CaTaFe4 (F-43m), (001)-plane biaxial strain: +2% | DFT-PBEsol (remark: doubtful) | strain energy per atom 6.092 meV atom⁻¹
MnCo (Pm-3m), (111)-plane biaxial strain: -3% | DFT-PBEsol | electronic DOS in a window of about ±0.2 eV centered on the Fermi energy 0.913 states/eV per atom | mean Fermi velocity ⟨vF⟩ 3.006 10⁵ m/s | near-EF spin polarization 78.92 % | highest spin moment of any atom 2.665 Bohr magnetons | strain energy per atom 30.11 meV atom⁻¹ | mean in-plane stress σ∥ (positive = tensile) -15.03 GPa